| Compound | Symmetry | Theory | Result |
|---|---|---|---|
| Sr$_2$FeNbO$_6$ | P4/mmm | HSE06 | maximum absolute local magnetic moment on Fe (atomic-sphere integration) 4.01 μ_B |
| Sr$_2$CoOsO$_6$ | P-1 | HSE06 | maximum absolute local magnetic moment on Co (atomic-sphere integration) 2.64 μ_B; maximum absolute local magnetic moment on Os (atomic-sphere integration) 0.89 μ_B; maximum absolute local magnetic moment on O (atomic-sphere integration) 0.16 μ_B |